{"compound": "Cs3Cu2Cl7", "space_group": "Ccce, No. 68", "method": "r2SCAN+rVV10 shifted to the HSE06 gap", "RI at 589 nm (along a)": 1.99, "n (E ∥ b, λ = 589 nm)": 2.37, "refractive index n_c at 589 nm": 1.99}
{"compound": "BaSi2P2", "space_group": "P42mc, No. 105", "method": "r2SCAN shifted to the HSE06 gap", "RI at 589 nm (polarization ⊥ c)": 3.85, "refractive index n_c at 589 nm": 3.59}